Simulation summary

| Crystal | Case | Functional | Remark | Defect-induced shift of the same atom's O K-edge onset [eV] | O K-edge absorption centroid shift relative to the same atom without the defect [eV] |
|---|---|---|---|---|---|
| InGaZnO4 in the amorphous phase | O atom (neighbours Ga at 1.85 Å (which has 4 O), Ga at 1.89 Å (4 O), In at 2.15 Å (6 O); 2.51 Å from the defect) at an O vacancy (charge +2; the missing O was bonded to 2 Ga and 1 Zn; nearest metals Zn at 1.6 Å, Ga at 2.3 Å, Ga at 2.3 Å, Ga at 2.6 Å and Ga at 3.2 Å) | r2SCAN with half a core hole | such values missed their lab check; a learned potential made the glass | 0.03 | -0.33 |